wurtzite zinc oxide (space group P63mc, hexagonal), magnesium-vacancy pair (Mg_Zn–Va_Zn), charge +1, spin 3/2, about Cs symmetry, nucleus: Zn with 4 O at 1.94 to 2.00 Å, 2.0 Å from the atom with the most spin, mean of 2 alike, the lower in isotropic coupling's size of 2 such | DD-PBE0 on HSE06 geometries (remark: the isotropic part lacks core polarization) | isotropic hyperfine coupling constant of ⁶⁷Zn: -6.31 MHz | b(⁶⁷Zn) (hyperfine convention A∥ = a + 2b): -0.63 MHz
IGZO (InGaZnO4) (space group P2/m, monoclinic), vacancy-vacancy pair (Va_In–Va_O), Ga and Zn ordered in rows, charge 0, spin 1/2, on the In site with 6 O at a mean 2.19 Å and the O site with 3 In and 1 Zn at a mean 2.12 Å, about Cs symmetry, nucleus: Zn with 5 O at 1.97 to 2.20 Å, 2.02 Å from the atom with the most spin | HSE06 (remark: the isotropic part lacks core polarization) | isotropic hyperfine coupling constant of ⁶⁷Zn: -17.5 MHz | b(⁶⁷Zn) (hyperfine convention A∥ = a + 2b): 1.99 MHz